Relaxed structures from a DFT study of interstitial H near the interface of amorphous HfO2 on amorphous SiO2

They can include metastable forms and reference structures, such as a clean host or a free molecule. Learned potentials proposed many of the starting structures, and made any amorphous part.

A periodic cell (HHf40O150Si35, charge -1), relaxed in HSE06:
226
Lattice="11 0 0 0 11 0 0 0 24.3671" pbc="T T T"
O 7.01 3.722 0.061
Si 7.958 2.402 0.191
Hf 8.058 7.374 0.173
Hf 3.347 10.802 0.213
O 1.234 3.266 0.554
O 0.791 8.783 0.557
O 6.997 1.289 0.924
Hf 4.353 7.636 0.91
O 9.279 2.844 1.063
Hf 10.605 4.628 1.147
O 1.688 0.261 1.242
O 6.27 8.025 1.24
O 9.027 8.742 1.414
Hf 10.828 10.471 1.39
O 8.748 5.849 1.496
Hf 7.257 10.108 1.496
O 3.983 0.935 1.88
O 3.471 9.3 1.888
O 8.986 0.173 1.964
Hf 2.193 2.092 2.093
O 0.694 5.86 2.262
O 3.483 6.737 2.477
O 4.17 3.418 2.564
O 0.141 1.378 2.721
Hf 5.636 1.989 2.757
O 5.834 10.826 2.935
O 7.38 3.035 2.973
O 0.216 9.163 2.978
Hf 9.258 1.907 3.083
O 9.841 4.138 3.205
Hf 7.925 4.98 3.227
Hf 1.657 7.649 3.205
O 7.569 9.193 3.33
O 1.486 3.42 3.441
Hf 9.365 8.325 3.415
Hf 3.719 10.482 3.505
O 6.02 5.552 3.623
Hf 4.048 5.124 3.718
O 2.507 1.013 3.925
Hf 0.435 5.012 4.31
O 8.375 6.708 4.34
O 8.194 0.634 4.359
O 10.948 7.123 4.365
O 2.706 8.799 4.482
O 2.238 6.005 4.561
O 5.319 1.695 4.675
Hf 6.669 10.148 4.861
Hf 1.19 2.031 5.089
O 10.055 2.338 5.125
O 4.684 10.15 5.195
O 3.883 3.886 5.329
O 9.371 9.108 5.315
O 7.679 4.45 5.398
O 6.189 8.202 5.437
O 0.29 0.194 5.536
O 4.551 6.273 5.604
Hf 6.612 6.271 5.688
O 1.292 3.949 5.835
O 10.198 5.314 5.95
Hf 9.228 0.371 6.059
Hf 4.156 8.343 6.138
Hf 9.825 7.283 6.204
Hf 4.434 2.241 6.44
Hf 9.128 3.632 6.528
O 2.431 1.691 6.68
Hf 2.785 5.124 6.662
O 7.357 10.667 6.689
Hf 0.907 9.973 6.932
O 8.424 1.856 7.146
O 8.074 6.807 7.086
O 0.465 7.989 7.133
O 2.839 9.651 7.254
O 3.168 7.009 7.449
O 4.94 0.551 7.513
O 5.966 2.878 7.646
O 9.91 10.3 7.698
O 5.122 8.71 7.88
O 0.04 3.027 7.987
O 3.503 3.711 7.971
O 1.267 5.545 8.043
O 5.881 5.774 8.185
Hf 6.821 0.998 8.259
O 8.915 4.391 8.326
O 1.068 0.214 8.419
Hf 1.692 2.089 8.733
Hf 1.701 7.437 8.814
Hf 4.045 10.332 8.899
Hf 7.832 6.005 9.018
Hf 10.835 4.654 9.207
Hf 5.209 3.984 9.299
O 9.816 6.528 9.33
Hf 4.976 7.383 9.376
O 3.383 1.243 9.496
O 8.496 1.008 9.619
O 3.239 8.499 9.646
O 0.456 8.937 9.647
O 6.111 10.419 9.558
Hf 10.276 10.787 9.597
O 7.012 7.633 9.852
O 3.872 5.806 9.989
O 6.018 2.132 10.103
O 7.033 4.503 10.177
O 1.396 3.652 10.274
O 0.41 1.261 10.383
O 1.127 6.337 10.52
O 9.152 9.381 10.712
Hf 8.048 2.692 10.827
O 9.792 3.806 10.831
Hf 10.428 7.703 10.937
O 4.023 3.614 11.009
Hf 7.129 9.44 10.982
O 5.196 8.355 11.313
O 3.904 10.56 11.252
Hf 4.182 1.639 11.404
Hf 2.605 5.056 11.403
H 9.469 1.676 11.822
Hf 0.159 2.606 11.828
O 8.994 6.698 11.978
O 7.226 0.056 12.121
Si 4.22 9.305 12.206
O 2.362 1.873 12.31
O 0.378 7.95 12.623
O 7.44 2.629 12.661
O 0.934 4.279 12.957
O 3.427 5.881 13.019
O 7.306 8.295 13.037
O 2.98 8.663 13.024
O 5.201 1.461 13.07
Si 6.79 1.229 13.153
Si 8.418 7.124 13.392
O 5.219 9.752 13.439
O 0.255 1.746 13.653
Si 1.807 1.384 13.771
O 1.996 10.818 13.964
O 7.707 5.942 14.23
Si 0.084 7.623 14.157
Si 6.151 8.671 14.171
O 9.579 4.165 14.27
Si 0.18 4.556 14.393
Si 4.288 6.051 14.354
O 5.345 7.302 14.373
O 9.489 7.849 14.378
Si 2.349 9.328 14.373
O 7.34 0.862 14.626
O 5.036 4.631 14.599
O 0.405 6.128 14.634
O 2.676 2.146 14.887
O 1.043 8.612 14.987
Si 8.362 4.784 15.159
O 6.987 9.347 15.385
O 3.428 9.329 15.579
O 3.458 6.324 15.74
O 7.174 3.842 15.766
O 0.63 3.854 15.779
Si 7.592 10.824 15.803
Si 5.555 3.927 15.96
O 4.874 2.479 16.239
Si 3.329 2.013 16.349
O 9.141 10.896 16.298
O 9.111 5.442 16.434
O 3.077 0.533 16.917
O 0.246 1.434 16.853
O 6.77 0.28 17.109
Si 0.837 2.949 17.088
Si 3.336 9.965 17.055
O 5.022 4.832 17.216
Si 4.183 6.229 17.188
O 2.437 2.935 17.344
O 5.314 7.358 17.438
Si 9.957 0.666 17.473
O 4.71 9.842 17.82
Si 8.918 5.733 17.996
O 2.316 9.109 17.97
O 7.614 6.584 18.235
O 9.105 1.825 18.253
O 3.079 6.526 18.334
Si 6.12 10.384 18.257
O 0.116 3.482 18.447
O 10.18 6.563 18.541
Si 6.419 7.537 18.602
O 6.979 9.055 18.595
O 10.348 10.605 18.633
O 8.685 4.359 18.801
Si 2.575 7.913 19.04
Si 9.658 3.117 19.07
O 5.943 0.282 19.562
O 1.201 7.619 19.763
Si 10.662 7.249 19.912
O 5.865 7.122 20.066
Si 9.876 10.224 20.138
O 3.623 8.407 20.188
O 9.862 8.617 20.254
O 8.398 10.781 20.462
Si 7.003 0.537 20.73
O 9.659 2.88 20.685
O 7.191 2.123 20.819
O 10.483 6.191 21.125
Si 4.696 7.585 21.085
O 10.891 10.917 21.192
Si 8.347 2.884 21.646
O 3.906 6.317 21.697
O 7.811 4.358 22.005
O 6.33 0.001 22.082
O 5.398 8.529 22.221
Si 0.442 0.366 22.637
O 1.011 1.899 22.573
O 5.205 4.281 22.638
O 1.04 7.54 22.64
Si 10.68 6.606 22.683
O 2.607 4.139 22.778
Si 3.875 5.182 22.869
O 1.737 10.312 22.936
Si 6.146 9.727 23.023
O 8.52 2.078 23.053
Si 6.687 4.671 23.142
O 9.435 7.465 23.169
Si 2 2.815 23.498
O 6.785 6.197 23.563
Si 1.592 8.724 23.559
O 10.797 5.352 23.702
O 7.517 9.335 23.779
O 10.468 0.095 23.861
O 3.187 8.658 23.863
O 3.141 1.795 24.029
O 3.94 5.964 24.269
O 5.293 10.233 24.321

A periodic cell (HHf80O300Si70, charge +1), relaxed in HSE06:
451
Lattice="11 11 0 -11 11 0 0 0 24.3671" pbc="T T T"
Hf -2.981 7.361 0.139
O 7.024 14.648 0.075
O -3.959 14.662 0.093
Hf -2.972 18.345 0.105
Hf 3.361 10.778 0.227
Si -2.999 13.342 0.169
Si 8.032 13.372 0.185
Hf -7.783 10.738 0.266
O 0.792 19.609 0.429
O 1.147 3.289 0.551
O 0.828 8.796 0.602
O 1.221 14.274 0.559
Hf -6.685 7.604 0.885
Hf 4.336 7.595 0.925
O -3.977 12.217 0.894
O 7.111 12.232 0.943
O -1.667 2.827 1.082
Hf -0.402 4.687 1.129
O -1.683 13.779 1.051
Hf -0.398 15.613 1.114
O -4.78 8.022 1.239
O 6.259 8.039 1.212
Hf -0.216 21.198 1.182
O -9.507 11.262 1.338
O 1.707 11.292 1.305
O -2.291 5.774 1.416
Hf -0.124 10.469 1.424
O -2.274 16.774 1.368
O -1.955 19.697 1.381
O -2.014 8.661 1.452
Hf -3.715 10.054 1.51
Hf 7.311 10.099 1.475
O -7.64 9.259 1.867
O 3.517 9.31 1.88
O -7.093 11.849 1.886
O 4.041 11.918 1.866
O -1.979 11.138 1.988
O 9.179 11.161 1.994
Hf 2.288 13.139 2.061
Hf -8.759 13.188 2.079
O 0.569 6.006 2.294
O 0.613 16.869 2.303
O -6.742 14.297 2.399
O 3.409 6.719 2.487
O 4.172 14.387 2.519
O 3.431 17.697 2.461
Hf -5.323 12.878 2.606
Hf 5.687 12.968 2.7
O -5.214 10.741 2.872
O 5.889 10.828 2.923
O 0.165 12.361 2.906
O -3.622 13.946 2.914
O 0.217 20.05 2.925
O 0.204 9.163 3.024
O 7.443 13.983 2.983
Hf -3.156 15.909 3.033
O 0.329 1.843 3.1
Hf -1.693 1.909 3.102
Hf -3.084 4.959 3.143
Hf -1.747 12.879 3.11
O 1.942 3.905 3.188
O -1.147 4.167 3.233
O -1.213 15.119 3.185
Hf 1.643 18.586 3.233
Hf 1.646 7.685 3.254
O 7.607 9.191 3.289
O -3.421 9.212 3.381
O 1.491 14.461 3.396
Hf -1.64 19.271 3.432
Hf -1.646 8.313 3.468
Hf -7.355 10.462 3.497
Hf 3.757 10.491 3.506
O -5.081 16.441 3.494
Hf 3.821 4.938 3.553
O -5.01 5.502 3.552
Hf 4.021 16.099 3.664
O 2.579 12.055 3.913
O -8.412 12.115 3.985
O -2.709 17.622 4.131
O -2.691 6.679 4.22
Hf 0.418 5.057 4.288
Hf 0.344 15.967 4.326
O -2.792 11.602 4.386
O 8.254 11.592 4.359
O -0.063 7.14 4.482
O -8.272 8.761 4.466
O 2.776 8.825 4.472
O -0.105 18.079 4.468
O -5.557 12.612 4.577
O 5.379 12.729 4.622
O 2.179 16.963 4.578
O 2.204 6.069 4.659
Hf 6.715 10.139 4.836
Hf -4.383 10.208 4.837
Hf 1.13 12.989 4.98
Hf 1.087 1.927 5.091
O -1.03 2.314 5.23
O -6.388 10.223 5.208
O 4.733 10.203 5.204
O -1.001 13.361 5.167
O -7.087 14.895 5.313
O 3.879 14.907 5.309
O -3.397 15.399 5.336
O -3.369 4.46 5.384
O 6.177 8.213 5.371
O -4.875 8.262 5.415
O -1.639 9.057 5.395
Hf -4.451 17.25 5.393
O -1.733 20.008 5.354
Hf -4.406 6.32 5.55
O 4.52 17.318 5.524
O 4.548 6.298 5.648
O 1.294 3.861 5.693
O 0.309 11.181 5.662
O -10.711 11.152 5.766
O 1.265 14.887 5.817
O -0.799 5.308 6.02
O -0.868 16.262 6.049
Hf -6.884 8.396 6.125
Hf 4.18 8.392 6.149
Hf -1.764 11.304 6.096
Hf 9.196 11.4 6.129
Hf -6.55 13.134 6.218
Hf -1.074 7.315 6.336
Hf 4.461 13.236 6.334
Hf -1.162 18.27 6.281
Hf -1.955 3.674 6.527
Hf -2.024 14.621 6.525
Hf 2.785 5.206 6.566
O 2.438 12.665 6.608
Hf 2.75 16.163 6.563
O -3.666 10.62 6.688
O 7.322 10.691 6.693
O -8.55 12.656 6.673
O -2.962 6.781 7.004
O -3.048 17.687 6.998
O 0.577 8.055 7.206
Hf 0.946 10.08 7.163
O -2.604 12.808 7.155
O 8.362 12.888 7.177
O 0.46 19.028 7.16
O -8.232 9.735 7.343
O 2.896 9.781 7.25
Hf 0.813 21.056 7.339
O 3.142 18.034 7.407
O 3.202 7.032 7.498
O -6.104 11.552 7.507
O 4.927 11.603 7.508
O -5.11 13.853 7.46
O 5.916 13.932 7.594
O -1.083 10.289 7.76
O 9.806 10.39 7.824
O 5.138 8.726 7.912
O -5.934 8.765 7.896
O 3.424 14.703 7.924
O 0.065 3.039 8.007
O 3.412 3.737 7.967
O 1.27 5.506 8.002
O 1.265 16.508 8.016
O 0.006 14.023 8.06
O -5.218 5.797 8.151
Hf -4.217 11.946 8.199
Hf 6.776 12.03 8.238
O -5.26 16.65 8.447
Hf 1.849 2.265 8.546
O -2.186 4.276 8.452
Hf 1.847 13.246 8.503
O -2.321 15.198 8.513
O 1.023 11.385 8.684
O -10.035 11.457 8.793
Hf 1.712 18.392 8.81
Hf -3.237 6.049 8.91
Hf 1.747 7.342 8.928
Hf -6.972 10.369 8.939
Hf 4.052 10.395 8.921
Hf -3.211 17.067 8.916
O -1.228 6.542 9.141
Hf -5.902 14.851 9.117
Hf -0.183 4.646 9.206
Hf 5.108 15.041 9.227
Hf -0.164 15.634 9.209
O -1.228 17.516 9.164
Hf -6.097 7.4 9.345
Hf 4.856 7.397 9.37
O 3.383 12.331 9.506
O -7.532 12.391 9.523
O 3.186 8.639 9.616
O -4.931 10.472 9.583
O 6.113 10.479 9.577
O -2.519 11.951 9.602
O 0.437 19.937 9.555
O -7.815 8.531 9.653
O 0.456 8.866 9.707
Hf -0.787 10.69 9.726
O 8.451 12.16 9.667
O -4.067 7.624 9.79
O 6.929 7.6 9.819
Hf 10.092 10.868 9.793
O -4.811 13.277 9.901
O 3.717 16.858 9.919
O 3.405 6.098 10.013
O 5.986 13.233 10.044
O -4.115 4.644 10.179
O 1.384 3.524 10.326
O 1.43 14.575 10.259
O 0.893 6.146 10.51
Hf -2.837 13.746 10.498
O -3.953 15.663 10.491
O 1.027 17.275 10.487
O 9.067 9.302 10.642
Hf 7.97 13.943 10.593
O -1.927 9.245 10.669
O -1.17 3.741 10.876
Hf -0.649 7.595 10.901
O -6.955 14.729 10.946
O -1.1 14.748 10.874
Hf -0.592 18.689 10.86
Hf -3.932 9.372 10.966
Hf 7.053 9.379 10.979
O -0.192 11.996 11.044
O 4.023 14.694 11.021
O -0.168 0.952 11.214
O -5.887 8.398 11.281
O 5.111 8.365 11.289
O -7.14 10.649 11.291
O 3.935 10.639 11.28
Hf 4.227 12.711 11.4
H -4.101 16.006 11.378
Hf 2.533 5.089 11.484
Hf -6.901 12.728 11.465
Hf 2.603 16.094 11.463
O -2.125 6.575 11.844
Hf 0.222 2.687 11.945
Hf 0.325 13.651 11.874
O -2.048 17.674 11.856
Si 4.175 9.346 12.208
Si -6.829 9.354 12.212
O -3.675 10.869 12.176
O 7.337 10.89 12.176
O 2.39 12.922 12.34
O -8.647 12.979 12.425
O -3.04 13.371 12.376
O 7.905 13.428 12.449
O 0.329 18.942 12.549
O 0.353 7.72 12.57
O -5.511 12.652 12.824
O -3.766 8.202 12.937
O 5.472 12.606 12.906
O 0.96 4.399 13.049
O 3.476 5.917 13.027
O 7.241 8.215 12.967
O -8.079 8.736 13.028
O 2.892 8.731 12.968
Si -3.97 12.198 13.019
O 1.049 15.383 12.958
O 3.486 16.917 13.036
Si 7.025 12.199 13.06
Si -2.671 7.008 13.276
Si -2.607 18.08 13.293
O 5.197 9.747 13.433
O -5.801 9.773 13.425
O 0.328 12.952 13.749
O 0.291 1.982 13.838
Si 1.845 12.452 13.832
O -9.118 10.876 13.948
O 1.927 10.879 13.944
Si -9.205 12.455 13.908
O -3.358 5.818 14.113
Si 0.017 7.57 14.126
Si -4.834 8.686 14.12
O -3.284 16.852 14.088
Si 0.049 18.64 14.1
O -1.592 7.74 14.239
Si 6.172 8.692 14.158
O -1.333 15.186 14.232
Si 2.236 9.371 14.324
O -1.556 18.809 14.282
O -1.38 4.206 14.437
Si 4.317 6.073 14.389
O -5.637 7.329 14.39
O 5.366 7.334 14.449
Si -8.73 9.395 14.375
Si 0.257 15.598 14.406
Si 4.332 17.058 14.399
Si 0.22 4.593 14.531
O -3.583 11.945 14.565
O 7.457 11.927 14.59
O -5.916 15.652 14.59
O 0.435 17.18 14.619
O 5.038 15.613 14.651
O 0.408 6.169 14.796
O 0.882 8.702 14.868
O 2.789 13.151 14.909
O 0.949 19.674 14.933
O -8.199 13.082 14.975
Si -2.579 15.784 15.098
Si -2.676 4.829 15.209
O -3.929 9.392 15.252
O 7.1 9.401 15.278
O 3.305 9.312 15.519
O -7.671 9.411 15.587
Si -3.377 10.868 15.732
Si 7.766 10.851 15.73
O -3.757 14.84 15.708
O -3.816 3.827 15.802
O 3.462 6.296 15.762
O 0.718 14.925 15.796
O 3.542 17.357 15.799
O 0.732 3.893 15.892
Si -5.366 14.953 15.948
Si 5.564 14.883 16.009
O 9.343 10.93 16.142
O -6.002 13.495 16.242
O -1.849 10.931 16.283
O 4.919 13.416 16.295
O -2.102 5.697 16.444
Si -7.526 13.012 16.439
Si 3.36 12.987 16.41
O -1.866 16.487 16.358
O 0.246 12.49 16.816
O 0.431 1.415 16.872
O 3.021 11.509 16.935
Si 3.387 9.951 16.993
O -4.284 11.253 17.003
Si -7.62 9.959 17.101
O 7.066 11.246 17.118
O -7.703 11.553 17.071
Si 0.863 13.984 17.099
Si 0.979 2.94 17.168
Si 4.164 6.192 17.225
O -5.902 15.856 17.2
Si 4.323 17.23 17.224
O 5.003 15.752 17.271
O 2.582 2.958 17.4
O -5.379 7.187 17.376
O 4.895 9.937 17.449
Si 10.098 11.639 17.404
O 2.459 13.927 17.375
Si -1.026 11.703 17.454
O 5.199 7.389 17.557
O -6.211 9.625 17.755
Si -2.119 16.748 17.922
Si -2.013 5.766 18.045
O 2.501 9.068 18
O -8.668 9.176 18.043
O -3.465 17.556 18.08
O -1.747 1.781 18.21
Si -4.839 10.313 18.172
Si 6.225 10.377 18.16
O -1.901 12.849 18.221
O 3.035 6.42 18.364
O 0.112 14.514 18.44
O 3.283 17.652 18.378
O 0.268 3.412 18.545
O -0.659 6.517 18.493
O -3.891 9.046 18.502
O 10.401 10.516 18.532
O -0.891 17.603 18.485
Si 6.402 7.501 18.629
O 6.96 9.014 18.627
O -0.606 10.66 18.621
O -2.178 4.294 18.658
O -3.2 6.579 18.7
Si -4.453 7.533 18.654
O -2.334 15.375 18.73
Si -1.357 14.144 19.038
Si -1.237 3.07 19.055
Si 2.654 7.855 19.062
Si 2.599 18.951 19.082
O -5.038 11.208 19.48
O 5.964 11.281 19.454
O 1.203 18.497 19.662
O 1.267 7.675 19.8
Si -0.269 7.257 19.873
Si -0.346 18.216 19.86
Si 9.915 10.202 20.047
O 5.969 7.035 20.123
O -5.207 7.267 20.051
Si -1.097 10.225 20.107
O 3.74 8.319 20.185
O -1.102 8.616 20.17
O -1.09 19.604 20.245
O -7.486 8.458 20.335
O 8.441 10.78 20.349
O -2.581 10.767 20.429
Si 7.027 11.499 20.635
O -1.332 2.869 20.67
Si -4 11.483 20.67
O -1.378 13.899 20.651
O -3.832 13.073 20.785
O 7.206 13.079 20.81
O -0.494 6.217 21.1
Si 4.776 7.496 21.12
Si -6.348 7.611 21.126
O -0.564 17.141 21.06
O -0.057 21.924 21.077
O -0.105 10.884 21.213
Si -2.641 2.849 21.628
Si -2.685 13.844 21.612
O 3.957 6.242 21.726
O 3.932 17.281 21.696
O -3.199 4.311 22.013
O -4.683 10.945 22.016
O 6.365 10.906 21.968
O -3.243 15.303 22.007
O 5.435 8.449 22.276
O -5.619 8.481 22.3
O 1.03 18.49 22.494
O 0.983 1.852 22.584
Si -10.573 11.316 22.555
O 1.015 12.88 22.584
Si -0.335 17.554 22.612
Si -0.344 6.638 22.656
O 1.011 7.577 22.654
Si 0.445 11.347 22.65
O -5.828 15.179 22.727
O 5.197 15.218 22.667
O 2.577 4.095 22.793
O 2.6 15.119 22.767
Si 3.861 5.119 22.904
O -9.278 10.267 22.912
Si 3.88 16.146 22.862
Si -4.918 9.745 23.032
Si 6.161 9.711 22.993
O 1.758 10.313 22.973
O -2.476 13.037 23.02
O 8.575 13.058 23.045
O -1.609 7.478 23.136
O -1.575 18.415 23.126
Si -4.318 4.607 23.157
Si -4.337 15.597 23.17
Si 1.609 19.636 23.431
Si 1.923 2.801 23.522
Si 1.987 13.812 23.503
O -4.235 6.131 23.592
Si 1.601 8.724 23.582
O -4.255 17.13 23.58
O -0.21 5.394 23.689
O 10.408 10.952 23.722
O -0.178 16.332 23.667
O -7.825 8.595 23.817
O 7.531 9.339 23.778
O -3.55 9.355 23.82
O 3.197 8.629 23.88
O -0.508 11.079 23.895
O 3.117 12.819 24.113
O -7.985 12.797 24.183
O 3.906 5.914 24.302
O -5.837 10.291 24.259
O 5.303 10.299 24.251
O 3.928 16.922 24.272
